{"compound": "Si vacancy near the SiO2/4H-SiC(1-100) interface", "system": "in 4H-SiC, d = 1.9 Å from interface 1, site CN = 4 (C)", "method": "hybrid DFT (HSE06)", "remark": "one site in one model; this method missed its lab check", "Fermi contact term of the C-13 hyperfine interaction on the highest-spin-density atom, charge state -3 [MHz]": 130.4}